Simulation summary

Calculations on the reaction Ru(chd)(CO)3* → Ru(CO)3* + chd* on Ru(10-15) precovered with 5.9 NH per nm² (1.69 nm² cell, chd: 1,3-cyclohexadiene) with harmonic transition-state theory on RPBE//rev-vdW-DF2 (remark: the layer rearranges into a higher form than its reference, and a lower one may exist; the search may have missed a lower arrangement of the layer; DFT didn't follow the whole path; may be too fast, as any rise to the separated fragments isn't counted) yield a log10 of the reactive sticking coefficient at 300 °C, neglecting site blocking by the layer of -20.6.
With harmonic transition-state theory on rev-vdW-DF2, we obtain for the reaction MoO2(acac)2* → MoO2(CH3C(O)CC(CH3)O)(acac)* + H* on Mo(110) precovered with 24.0 B per nm² (1.75 nm² cell, acac: acetylacetonate) (remark: this method missed its lab check on clean surfaces' barriers; the barrier may be too high, as the path starts above the reactants' lowest state; the search may have missed a lower arrangement of the layer; may be too fast, as any rise to the separated fragments isn't counted) a log10 of the reactive sticking probability at 300 °C of 0.0.
With harmonic transition-state theory on r²SCAN+rVV10//rev-vdW-DF2, we obtain for SiH₃N(CH₃)₂(ads) → SiH₂N(CH₃)₂(ads) + H(ads) on MoSi₂(112) (tetragonal, Si termination, I precoverage 5.6 nm⁻²) (surface cell area 1.24 nm²) (remark: the same calculation in rev-vdW-DF2 missed its lab check on clean surfaces' barriers; the surface itself rearranges; the layer rearranges into a higher form than its reference, and a lower one may exist; the search may have missed a lower arrangement of the layer; any barrier to entering the layer is left out; may be too fast, as any rise to the separated fragments isn't counted) a log10 of the reactive sticking coefficient at 300 °C, neglecting site blocking by the layer of -7.4.
With harmonic transition-state theory on rev-vdW-DF2, we obtain for the reaction CH3CH2I* → CH2CH2I* + H* on Ir(111) precovered with 2.9 PF3 per nm² (1.03 nm² cell) (remark: this method missed its lab check on clean surfaces' barriers; any barrier to entering the layer is left out) a log10 of the reactive sticking coefficient at 300 °C, neglecting site blocking by the layer of -2.2.